We ran PBEsol on ordered Ga₀.₇₅Al₀.₂₅N (P4̄3m) (+0.8% biaxial strain in the (001) plane) and found that its atomic volume is 11 Å³ per atom.

We ran PBE on TiTaN₂O (Fmmm) and found that its atomic volume is 12 Å³ per atom.

We ran MACE-MPA-0 (machine-learned potential) on Mg2TiSnO6 (R3) and found that its atomic volume is 11 Å³ per atom.

When Ta₅NbN₆ (Cm) (-1% uniaxial strain along [010]) is calculated with PET-OMat-S (machine-learned potential), the atomic volume is 12 Å³ per atom.